Relaxed structures from a DFT study of the etch step SOCl2(g) → Cl (on 1 Sn) + SOCl (on 1 O and 1 Sn) (SOCl2 breaking its S-Cl bond) on bare rutile SnO2(110)

They can include metastable forms, forms that only their symmetry keeps from distorting, and reference structures, such as a clean host or a free molecule. Many lattices were held, and may come from another functional. Learned potentials proposed many of the starting structures, and made any amorphous part.

A slab (2 Cl, 97 O, 1 S and 48 Sn atoms), relaxed in r2SCAN+rVV10 with the first 72 atoms held:
148
Lattice="11.7086 0 0 4.0184 10.9974 0 0 0 30" pbc="T T F"
O 7.163 0.916 6
O 9.784 2.749 6
O 12.405 4.582 6
O 3.318 6.415 6
O 5.939 8.248 6
O 8.56 10.081 6
Sn 5.852 0 7.164
Sn 8.473 1.833 7.164
Sn 11.095 3.666 7.164
Sn 13.716 5.498 7.164
Sn 4.628 7.331 7.164
Sn 7.25 9.164 7.164
O 9.682 0.104 7.285
O 4.644 1.728 7.286
O 12.303 1.937 7.285
O 7.265 3.561 7.286
O 3.216 3.77 7.285
O 9.886 5.394 7.286
O 5.837 5.603 7.285
O 12.507 7.226 7.286
O 8.458 7.436 7.285
O 3.42 9.059 7.286
O 11.079 9.269 7.285
O 6.041 10.892 7.286
Sn 11.706 0 7.57
Sn 2.619 1.833 7.57
Sn 5.24 3.666 7.57
Sn 7.861 5.498 7.57
Sn 10.482 7.331 7.57
Sn 13.104 9.164 7.57
O 7.163 0.916 8.616
O 9.784 2.749 8.616
O 12.405 4.582 8.616
O 3.318 6.415 8.616
O 5.939 8.248 8.616
O 8.56 10.08 8.616
O 11.706 0 9.556
O 2.619 1.833 9.556
O 5.24 3.666 9.556
O 7.861 5.499 9.556
O 10.482 7.332 9.556
O 13.103 9.165 9.556
Sn 7.163 0.916 10.634
Sn 9.784 2.749 10.634
Sn 12.405 4.582 10.634
Sn 3.317 6.415 10.634
Sn 5.939 8.248 10.634
Sn 8.56 10.081 10.634
O 9.226 0.756 10.745
O 5.099 1.077 10.744
O 11.847 2.589 10.745
O 7.72 2.91 10.744
O 2.76 4.421 10.745
O 10.341 4.743 10.744
O 5.381 6.254 10.745
O 12.962 6.576 10.744
O 8.002 8.087 10.745
O 3.875 8.409 10.744
O 10.623 9.92 10.745
O 6.496 10.242 10.744
Sn 1.308 0.916 10.898
Sn 3.929 2.749 10.898
Sn 6.551 4.582 10.898
Sn 9.172 6.415 10.898
Sn 11.793 8.248 10.898
Sn 14.414 10.081 10.898
O 11.706 0 12.166
O 2.619 1.833 12.166
O 5.24 3.666 12.166
O 7.861 5.498 12.166
O 10.482 7.331 12.166
O 13.104 9.164 12.166
O 12.373 4.579 12.73
O 3.308 6.43 12.72
O 5.925 8.258 12.722
O 8.591 10.075 12.722
O 7.202 0.914 12.752
O 9.781 2.719 12.763
Sn 5.872 0.013 14.017
Sn 13.708 5.489 13.971
Sn 4.629 7.329 13.996
Sn 7.256 9.167 13.98
O 4.686 1.677 14.138
Sn 8.482 1.841 14.113
O 12.28 1.994 14.145
Sn 11.072 3.648 14.063
O 3.177 3.827 14.133
O 9.913 5.336 14.134
O 5.792 5.663 14.135
O 8.409 7.489 14.122
O 6.093 10.839 14.103
Sn 0.018 0.01 14.212
O 9.654 0.135 14.227
O 7.295 3.512 14.164
O 12.547 7.181 14.173
Sn 10.469 7.318 14.216
O 3.45 9.002 14.18
Sn 13.103 9.159 14.245
O 11.054 9.313 14.193
Sn 2.629 1.833 14.259
Sn 5.239 3.666 14.258
Sn 7.856 5.494 14.263
O 12.425 4.619 15.333
O 3.309 6.418 15.333
O 5.929 8.258 15.345
O 8.546 10.071 15.324
O 7.14 0.9 15.394
O 9.799 2.752 15.447
O 10.428 7.283 16.224
O 4.152 10.971 16.214
O 2.66 1.812 16.281
O 5.193 3.711 16.278
O 7.82 5.543 16.283
O 13.134 9.089 16.364
Sn 12.41 4.585 17.321
Sn 3.333 6.395 17.314
Sn 5.936 8.25 17.335
Sn 8.556 10.064 17.31
O 9.205 0.732 17.442
Sn 7.161 0.912 17.44
O 11.884 2.643 17.459
O 7.737 2.852 17.471
O 10.417 4.746 17.505
O 10.598 9.907 17.472
Sn 14.512 10.16 17.499
O 5.11 0.983 17.578
Sn 9.8 2.747 17.571
O 2.715 4.487 17.636
O 5.338 6.326 17.649
O 7.965 8.131 17.622
Sn 11.689 8.172 17.554
O 6.528 10.179 17.649
Sn 3.944 2.736 17.731
Sn 6.562 4.549 17.724
Sn 9.15 6.376 17.747
O 13.017 6.57 17.662
O 3.866 8.362 17.651
Sn 1.343 0.954 17.751
O 15.701 10.972 18.843
O 2.643 1.842 18.933
O 5.25 3.646 18.904
O 7.841 5.488 18.916
O 10.487 7.36 18.876
O 13.048 9.32 19.036
Cl 9.913 2.753 19.926
Cl 7.137 0.608 19.975
S 12.904 9.965 20.44
O 12.236 9.069 21.324

A slab (2 Cl, 97 O, 1 S and 48 Sn atoms), relaxed in r2SCAN+rVV10 with the first 72 atoms held:
148
Lattice="11.7086 0 0 4.0184 10.9974 0 0 0 30" pbc="T T F"
O 7.163 0.916 6
O 9.784 2.749 6
O 12.405 4.582 6
O 3.318 6.415 6
O 5.939 8.248 6
O 8.56 10.081 6
Sn 5.852 0 7.164
Sn 8.473 1.833 7.164
Sn 11.095 3.666 7.164
Sn 13.716 5.498 7.164
Sn 4.628 7.331 7.164
Sn 7.25 9.164 7.164
O 9.682 0.104 7.285
O 4.644 1.728 7.286
O 12.303 1.937 7.285
O 7.265 3.561 7.286
O 3.216 3.77 7.285
O 9.886 5.394 7.286
O 5.837 5.603 7.285
O 12.507 7.226 7.286
O 8.458 7.436 7.285
O 3.42 9.059 7.286
O 11.079 9.269 7.285
O 6.041 10.892 7.286
Sn 11.706 0 7.57
Sn 2.619 1.833 7.57
Sn 5.24 3.666 7.57
Sn 7.861 5.498 7.57
Sn 10.482 7.331 7.57
Sn 13.104 9.164 7.57
O 7.163 0.916 8.616
O 9.784 2.749 8.616
O 12.405 4.582 8.616
O 3.318 6.415 8.616
O 5.939 8.248 8.616
O 8.56 10.08 8.616
O 11.706 0 9.556
O 2.619 1.833 9.556
O 5.24 3.666 9.556
O 7.861 5.499 9.556
O 10.482 7.332 9.556
O 13.103 9.165 9.556
Sn 7.163 0.916 10.634
Sn 9.784 2.749 10.634
Sn 12.405 4.582 10.634
Sn 3.317 6.415 10.634
Sn 5.939 8.248 10.634
Sn 8.56 10.081 10.634
O 9.226 0.756 10.745
O 5.099 1.077 10.744
O 11.847 2.589 10.745
O 7.72 2.91 10.744
O 2.76 4.421 10.745
O 10.341 4.743 10.744
O 5.381 6.254 10.745
O 12.962 6.576 10.744
O 8.002 8.087 10.745
O 3.875 8.409 10.744
O 10.623 9.92 10.745
O 6.496 10.242 10.744
Sn 1.308 0.916 10.898
Sn 3.929 2.749 10.898
Sn 6.551 4.582 10.898
Sn 9.172 6.415 10.898
Sn 11.793 8.248 10.898
Sn 14.414 10.081 10.898
O 11.706 0 12.166
O 2.619 1.833 12.166
O 5.24 3.666 12.166
O 7.861 5.498 12.166
O 10.482 7.331 12.166
O 13.104 9.164 12.166
O 7.179 0.939 12.731
O 12.396 4.541 12.746
O 3.32 6.381 12.72
O 5.939 8.259 12.723
O 8.554 10.089 12.721
O 9.814 2.736 12.761
Sn 5.865 0.001 13.973
Sn 13.701 5.483 14.005
Sn 4.627 7.326 13.981
Sn 7.255 9.16 13.998
Sn 8.496 1.846 14.062
O 7.31 3.514 14.127
Sn 11.085 3.656 14.104
O 5.804 5.665 14.136
O 12.544 7.167 14.127
O 8.421 7.496 14.145
O 3.454 8.991 14.094
O 11.042 9.323 14.144
O 9.638 0.144 14.158
O 4.675 1.671 14.164
Sn 2.627 1.827 14.246
O 12.285 1.973 14.224
Sn 5.258 3.669 14.22
O 3.184 3.808 14.197
O 9.924 5.346 14.156
O 6.087 10.841 14.172
Sn 15.713 10.979 14.214
Sn 7.87 5.498 14.262
Sn 10.488 7.328 14.259
Sn 13.104 9.15 14.259
O 7.117 0.916 15.334
O 3.319 6.439 15.323
O 5.932 8.262 15.346
O 8.56 10.092 15.337
O 9.764 2.75 15.442
O 12.425 4.61 15.378
O 5.317 3.674 16.228
O 4.014 10.841 16.216
O 7.855 5.534 16.283
O 10.478 7.369 16.282
O 13.126 9.087 16.284
O 2.692 1.76 16.361
Sn 7.158 0.914 17.322
Sn 3.332 6.422 17.307
Sn 5.942 8.248 17.336
Sn 8.58 10.054 17.319
O 11.87 2.579 17.356
O 2.8 4.449 17.427
Sn 12.434 4.553 17.414
O 9.165 0.737 17.452
Sn 1.213 0.845 17.51
O 7.702 2.836 17.531
O 10.424 4.706 17.519
Sn 9.791 2.729 17.561
Sn 4.03 2.815 17.567
O 5.354 6.301 17.612
O 7.955 8.143 17.632
O 10.586 9.983 17.621
O 5.085 1.018 17.687
Sn 6.599 4.587 17.74
Sn 9.211 6.388 17.73
O 13.046 6.5 17.663
Sn 11.806 8.221 17.741
O 3.928 8.356 17.662
Sn 14.372 10.062 17.746
O 6.551 10.228 17.667
O 0.02 0.025 18.842
O 5.219 3.673 18.874
O 7.882 5.511 18.914
O 10.474 7.351 18.912
O 13.091 9.151 18.933
O 2.423 2.062 19.021
O 12.788 4.097 19.549
Cl 9.811 2.644 19.922
S 1.61 2.836 20.137
Cl 3.174 3.49 21.305
